DFT results

| formula | space group | system | functional | remark | result |
|---|---|---|---|---|---|
| baddeleyite-type HfO2 | - | S_O–Lu_Hf pair, charge +3, on the O site with 3 Hf at 2.04 to 2.14 Å, atom: S with 2 O at 1.58 to 1.61 Å, 3 Hf at 2.44 to 3.08 Å and 1 Lu at 2.79 Å, part of the defect | r2SCAN ΔSCF | such values missed their lab check, which had only other elements | S 2p core-level binding energy shift relative to substitutional S on the O site in charge state 0 6.13 eV; initial-state contribution to the S 2p core-level shift relative to substitutional S on the O site in charge state 0 5.85 eV; final-state contribution to the S 2p core-level shift relative to S on the O site in charge state 0 0.28 eV |
| zinc-blende ZnS | F-43m | Au on Zn's site, charge -1, atom: S with 3 Zn at 2.28 Å and 1 Au at 2.48 Å, 2.5 Å from the defect | PBEsol ΔSCF on r2SCAN geometries | such values missed their lab check, which had only other elements | S 2p BE shift vs. pristine crystal -0.70 eV |
| 2H-MoS2 | P63/mmc | H_i–Ta_Mo pair, 2H polytype, at the measured lattice, charge 0, atom: S with 2 Mo at 2.42 Å and 1 Ta at 2.43 Å, 2.4 Å from the defect | r2SCAN ΔSCF | such values missed their lab check, which had only other elements | S 2p BE shift vs. pristine crystal -0.21 eV; initial-state term of ΔEB(S 2p) (defective minus perfect crystal) -0.28 eV; screening contribution to the S 2p binding-energy shift with respect to the pristine crystal 0.07 eV |